First-principles data

HSE run on orthorhombic In₃SbSe₃ (Pnma) finished: computed smallest valence-to-conduction band separation at the same k-point = 1.58 eV, computed band-gap energy (incl. SOC) = 1.03 eV
r2SCAN+rVV10 run on monoclinic SnCd₃₀Se₁₆S₁₆ (Cm), (010) face finished: specific surface energy = 0.53 J/m^2
r2SCAN+U run on trigonal WV₂O₈ (P3̄m1), element: O finished: surface oxygen vacancy formation energy = 3.20 eV
r2SCAN+rVV10 run on monoclinic BeCdSe₂ (Cc) finished: ρ_calc = 5.29 g/cc, decomposition energy (negative if stable) = 21 meV per atom, E_coh per atom = 3.47 eV/atom
r²SCAN run on tetragonal NbZr₂Si₂ (P4/mbm), (100) face finished: specific surface energy = 2.43 J/m^2
r2SCANh run on Ba6SrCuSn8O24 (Cmcm) (remark: the magnetic order is undecided) finished: max. atomic moment = 0.68 μ_B, μ_0M_s = 0.02 T, lowest energy among non-FM spin configurations, referenced to FM = 0.0 meV per magnetic atom
r²SCAN run on Ni16CuGa7Al8 (Cmm2) finished: ρ_calc = 7.53 g/cc, decomposition energy (negative if stable) = 15 meV per atom, E_coh per atom = 4.47 eV/atom, total density of states (TDOS) at EF = 0.42 per eV per atom
r²SCAN run on Ac3O4 (P-31m) finished: volume = 20.4 Å^3/atom
r²SCAN run on tetragonal NbTaTi₂C₄ (I4̄m2) finished: rigidity modulus = 221 GPa, Young's modulus E = 532 GPa
r²SCAN run on tetragonal Os₅Ti₃Ge₂ (P4/mbm), (301) face finished: vacuum work function = 4.46 eV
r²SCAN run on hexagonal Al₄SiC₄ finished: formation energy per atom = -0.19 eV/atom
r²SCAN run on La3Cu5 (Cmcm) finished: Young's modulus E = 42 GPa
r²SCAN run on Cu2TiF6 (P42/mnm) finished: rigidity modulus = 11 GPa, Young's modulus E = 33 GPa
r²SCAN run on Hf4Ru5Si (R-3m) finished: rigidity modulus = 109 GPa, Young's modulus E = 280 GPa
r²SCAN run on monoclinic Zn₂Y₁₁SrS₁₀ (P2₁/m) finished: formation energy per atom = -1.95 eV/atom
r2SCANh run on HgCd3O4 (I-42m) finished: magnetization M = 0.00 Bohr magnetons per atom